[detailed balance with unit sticking on optB88-vdW//rev-vdW-DF2] BHBr2 on Mo(110) (remark: the same calculation in rev-vdW-DF2 missed its lab check on binding energies; some starts fell apart, so it may be short-lived): log10 of the desorption rate constant in s⁻¹ (200 °C) = -11.1, log10 of the desorption rate constant in s⁻¹ (300 °C) = -6.2, log10 of the desorption rate constant in s⁻¹ (400 °C) = -2.8
[detailed balance with unit sticking on r2SCAN+rVV10//rev-vdW-DF2] cod adsorbed on Ru(0001), cod: 1,5-cyclooctadiene (remark: the same calculation in rev-vdW-DF2 missed its lab check on binding energies): log10 of the desorption rate constant in s⁻¹ (200 °C) = -12.5, log10 of the desorption rate constant in s⁻¹ (300 °C) = -7.0, log10 of the desorption rate constant in s⁻¹ (400 °C) = -3.1
[detailed balance with unit sticking on optB88-vdW//rev-vdW-DF2] SiH3F adsorbed on Mo/Si-terminated tetragonal MoSi2(110) (remark: the same calculation in rev-vdW-DF2 missed its lab check on binding energies): log10 of the desorption rate constant in s⁻¹ (200 °C) = 3.4, log10 of the desorption rate constant in s⁻¹ (300 °C) = 5.6, log10 of the desorption rate constant in s⁻¹ (400 °C) = 7.1